Computed values

| compound | method | remark | result |
|---|---|---|---|
| gas-phase reaction W(OH)5 → W(OH)4 + OH | a collision-limit estimate on CCSD(T)//PBE0-D3(BJ) | not checked against measurements | upper-bound log10 k(p→∞) at 200 °C, with k in s⁻¹ -25.7; upper-bound log10 k(p→∞) at 300 °C, with k in s⁻¹ -18.1; upper-bound log10 k(p→∞) at 400 °C, with k in s⁻¹ -12.7 |
| the reaction Ti(CH3)Cl3* → Ti(CH2)Cl3* + H* on γ-TiAl(110) | non-spin-polarized r2SCAN+rVV10//rev-vdW-DF2 | the same calculation in rev-vdW-DF2 missed its lab check; these minima needn't be the lowest | forward activation energy from the local minimum immediately preceding the transition state 1.469 eV; reverse barrier height measured from the first local minimum past the saddle point 0.830 eV |